Within r2SCAN+D3(BJ)-ATM, a neutral Al vacancy (next to 1 N) in Al3NP2 [P63mc] (48-atom cell) (remark: doubtful: the moment doesn't fit the electron count, so bands are partly filled on this k-mesh) is found to have a total spin magnetic moment of the cell of 1.213 μB and a largest on-site spin moment of 0.723 μB. The (001) surface of CaIn2Ir4Sn4 [I-42m] (14.5 Å film) was studied in DFT (r2SCAN), where its E_vac − E_F equals 4.76 eV.